Simulation summary

r2SCAN predicts that CdEr2Ge2 (space group P4/mbm) has a Re(ε) at 633 nm of 11 and an imaginary permittivity ε″ at 633 nm of 18.

r2SCAN gives Ba2InGa4Sn3 (space group P-4m2) a Re(ε) at 633 nm of 6.9 and an imaginary permittivity ε″ at 633 nm of 27.

r2SCAN gives ScZrFe4 (space group F-43m) a Re(ε) at 633 nm of -3.5 and an imaginary permittivity ε″ at 633 nm of 30.

r2SCAN gives ScLaCa2 (space group P4mm) a Re(ε) at 633 nm of -9.0 and an imaginary permittivity ε″ at 633 nm of 12.

r2SCAN gives La2Zn3Ge6 (space group Cmcm) a Re(ε) at 633 nm of 14 and an imaginary permittivity ε″ at 633 nm of 30.

r2SCAN gives Ni2Mg4La (space group P42/mnm) a Re(ε) at 633 nm of -9.5 and an imaginary permittivity ε″ at 633 nm of 16.

r2SCAN predicts that AlZn3Ba3 (space group Cmcm) has a Re(ε) at 633 nm of -7.5 and an imaginary permittivity ε″ at 633 nm of 15.

r2SCAN gives AlAuNb6 (space group Pm-3) a Re(ε) at 633 nm of -9.5 and an imaginary permittivity ε″ at 633 nm of 30.

r2SCAN predicts that Sn3InAg4La2 (space group P-4m2) has a Re(ε) at 633 nm of -1.1 and an imaginary permittivity ε″ at 633 nm of 18.

r2SCAN gives Al2CuRu (space group P4/mmm) a Re(ε) at 633 nm of -4.6 and an imaginary permittivity ε″ at 633 nm of 10.

r2SCAN gives Au4MgBa2Ge3 (space group P-4m2) a Re(ε) at 633 nm of 2.2 and an imaginary permittivity ε″ at 633 nm of 18.

r2SCAN gives Ba4Cu3O6Se (space group Im-3m) a Re(ε) at 633 nm of 2.7 and an imaginary permittivity ε″ at 633 nm of 2.0.

r2SCAN gives ordered PdSn0.5Ge0.5 (space group Pmn21) a Re(ε) at 633 nm of -1.1 and an imaginary permittivity ε″ at 633 nm of 26.

r2SCAN predicts that MgRuAl11 (space group C2/m) has a Re(ε) at 633 nm of -18 and an imaginary permittivity ε″ at 633 nm of 36.

r2SCAN predicts that YPd4Au8 (space group I4/mmm) has a Re(ε) at 633 nm of -5.1 and an imaginary permittivity ε″ at 633 nm of 18.

r2SCAN gives Ag5Pt (space group Cm) a Re(ε) at 633 nm of -10 and an imaginary permittivity ε″ at 633 nm of 13.

r2SCAN gives monoclinic cobalt diantimonide a Re(ε) at 633 nm of 24 and an imaginary permittivity ε″ at 633 nm of 26.

r2SCAN predicts that Al5Ag5Ca2 (space group Pmmm) has a Re(ε) at 633 nm of -1.1 and an imaginary permittivity ε″ at 633 nm of 19.

r2SCAN+rVV10 gives Au3CuBa2Sb4 (space group P-4m2) a Re(ε) at 633 nm of 6.8 and an imaginary permittivity ε″ at 633 nm of 15.

r2SCAN gives Au2Ag2PtPd2 (space group C2/m) a Re(ε) at 633 nm of -10 and an imaginary permittivity ε″ at 633 nm of 18.

r2SCAN gives Ir2BaP2 (space group I4/mmm) a Re(ε) at 633 nm of 4.4 and an imaginary permittivity ε″ at 633 nm of 11.

r2SCAN gives NbRhGe (space group Pnma) a Re(ε) at 633 nm of 4.9 and an imaginary permittivity ε″ at 633 nm of 29.

r2SCAN predicts that MnCrTa4 (space group P4/mmm) has a Re(ε) at 633 nm of 7.6 and an imaginary permittivity ε″ at 633 nm of 32.

r2SCAN predicts that Sn3In (space group P21/m) has a Re(ε) at 633 nm of -34 and an imaginary permittivity ε″ at 633 nm of 28.

r2SCAN+rVV10 gives AlPr3N (space group Pm-3m) a Re(ε) at 633 nm of 8.7 and an imaginary permittivity ε″ at 633 nm of 32.

r2SCAN gives La2Ni3PdSn4 (space group P-4m2) a Re(ε) at 633 nm of -1.4 and an imaginary permittivity ε″ at 633 nm of 15.

r2SCAN gives G-phase Ni16Ta6Ge7 a Re(ε) at 633 nm of -0.58 and an imaginary permittivity ε″ at 633 nm of 27.

r2SCAN predicts that Zr2Rh3Cd (space group P-3m1) has a Re(ε) at 633 nm of 2.8 and an imaginary permittivity ε″ at 633 nm of 17.

r2SCAN predicts that InPd2Lu2 (space group P4/mbm) has a Re(ε) at 633 nm of -5.4 and an imaginary permittivity ε″ at 633 nm of 12.

r2SCAN predicts that PtNi4Ca2As3 (space group P-4m2) has a Re(ε) at 633 nm of -5.6 and an imaginary permittivity ε″ at 633 nm of 15.

r2SCAN+rVV10 gives Cu3La4Sb8 (space group I-42m) a Re(ε) at 633 nm of 6.0 and an imaginary permittivity ε″ at 633 nm of 12.

r2SCAN gives GaAu4Ag2 (space group Cmmm) a Re(ε) at 633 nm of -9.9 and an imaginary permittivity ε″ at 633 nm of 10.